Calculated properties

We ran r2SCAN+rVV10 with HSE06 band edges on P-4m2 InGaP2(001) [zincblende (100)] on I-42d CuBS2(110) and found that its VBO (InGaP2 − CuBS2) is 0.631 eV and its CBO (InGaP2 − CuBS2) is -0.325 eV. We ran r2SCAN+rVV10 with HSE06 band edges on perovskite GdScO3(001) on a tetragonal CuInS2(110) substrate, fit 2 (remark: 4f levels left out) and found that its VBO (GdScO3 − CuInS2) is -1.62 eV and its CBO (GdScO3 − CuInS2) is 3.47 eV. When Fm-3m Li2O(111) on Fd-3m ZnAl2O4(111) is calculated with r2SCAN+rVV10 with HSE06 band edges, the VBO (Li2O − ZnAl2O4) is 0.448 eV and the CBO (Li2O − ZnAl2O4) is 1.08 eV. When R-3c AlF3(10-14) on I-42d CdSnP2(110) is calculated with r2SCAN+rVV10 with HSE06 band edges, the VBO (AlF3 − CdSnP2) is -6.37 eV and the CBO (AlF3 − CdSnP2) is 3.18 eV. When tetragonal Cu2CdSnS4(001) on a monoclinic La2Si2O7(001) substrate is calculated with r2SCAN+rVV10 with HSE06 band edges, the VBO (Cu2CdSnS4 − La2Si2O7) is 2.34 eV and the CBO (Cu2CdSnS4 − La2Si2O7) is -3.54 eV. When I4/mmm Ba2ZnN2(110) on I-42d CdSnAs2(101) is calculated with r2SCAN+rVV10 with HSE06 band edges, the VBO (Ba2ZnN2 − CdSnAs2) is -0.900 eV and the CBO (Ba2ZnN2 − CdSnAs2) is 0.0924 eV. When tetragonal Cu2ZnSiTe4(110) on a tetragonal NdOBr(001) substrate, fit 2 is calculated with r2SCAN+rVV10 with HSE06 band edges (remark: 4f levels left out), the VBO (Cu2ZnSiTe4 − NdOBr) is 3.16 eV and the CBO (Cu2ZnSiTe4 − NdOBr) is -1.45 eV. When Ibam SiS2(010) on Cmc21 SrBi2Ta2O9(100) is calculated with r2SCAN+rVV10 with HSE06 band edges, the VBO (SiS2 − SrBi2Ta2O9) is 0.968 eV and the CBO (SiS2 − SrBi2Ta2O9) is 1.11 eV. When cubic K2PtCl6(110) on a tetragonal BaTiO3(110) substrate is calculated with r2SCAN+rVV10 with HSE06 band edges, the VBO (K2PtCl6 − BaTiO3) is -1.22 eV and the CBO (K2PtCl6 − BaTiO3) is -1.58 eV. When I-4 ZnGa2Se4(100) on P-4m2 InGaP2(001) [zincblende (100)] is calculated with r2SCAN+rVV10 with HSE06 band edges, the VBO (ZnGa2Se4 − InGaP2) is -0.989 eV and the CBO (ZnGa2Se4 − InGaP2) is -0.341 eV. We ran r2SCAN+rVV10 with HSE06 band edges on orthorhombic Sb2S3(100) on a tetragonal AlInAs2(001) [zincblende (100)] substrate and found that its VBO (Sb2S3 − AlInAs2) is -1.35 eV and its CBO (Sb2S3 − AlInAs2) is -0.959 eV. We ran r2SCAN+rVV10 with HSE06 band edges on γ-AgI(110) on a L-Mg2NF(101) substrate, fit 2 and found that its VBO (AgI − Mg2NF) is -0.645 eV and its CBO (AgI − Mg2NF) is -2.04 eV. We ran r2SCAN+rVV10 with HSE06 band edges on fluorite-type RaF2(111) on a rhombohedral SnSb2Te4(0001) substrate and found that its VBO (RaF2 − SnSb2Te4) is -4.14 eV and its CBO (RaF2 − SnSb2Te4) is 3.45 eV. We ran r2SCAN+rVV10 with HSE06 band edges on F-43m InAs(110) on P63/mmc WSe2(0001), fit 2 and found that its VBO (InAs − WSe2) is 0.0581 eV and its CBO (InAs − WSe2) is -1.07 eV. When orthorhombic CsS(011) on a zircon-type YVO4(100) substrate is calculated with r2SCAN+rVV10 with HSE06 band edges, the VBO (CsS − YVO4) is 3.63 eV and the CBO (CsS − YVO4) is 1.88 eV. When stannite Cu2CdGeTe4(001) on a zinc-blende ZnTe(100) substrate is calculated with r2SCAN+rVV10 with HSE06 band edges, the VBO (Cu2CdGeTe4 − ZnTe) is -0.172 eV and the CBO (Cu2CdGeTe4 − ZnTe) is -1.68 eV.